Simulation summary

α-cristobalite SiO2(101) with 4.9 Q3 silanols (single Si-OH) per nm², reaction O-Mn(iPr-amd)* + N2H4 → O-Mn(NHNH2)* + HiPr-amd (co-reactant's ligand exchange; following O-H* + Mn(iPr-amd)2 → O-Mn(iPr-amd)* + HiPr-amd; the grafted Mn is bonded to one O and one OH of the surface; iPr-amd = N,N'-diisopropylacetamidinato), slab model with a 1.63 nm² lateral cell; r2SCAN+rVV10; q_B(reacting Mn, TS): 1.45 e; q_B(reacting H, TS): 0.51 e